{"compound": "α-As₂Te₃", "space_group": "C2/m, #12", "system": "Bi_As center, Wyckoff position 4i, 3-fold coordinated by Te, average bond length 2.67 Å", "method": "r2SCAN+rVV10", "QTAIM charge of the Bi atom with the defect in the 0 charge state [e]": 0.69}